Simulation summary

Mg3Zn3Se2Te4 (P3m1, no. 156); MACE-MPA-0 (machine-learned potential); lowest optical phonon at the zone centre (negative if imaginary) 24.80 cm⁻¹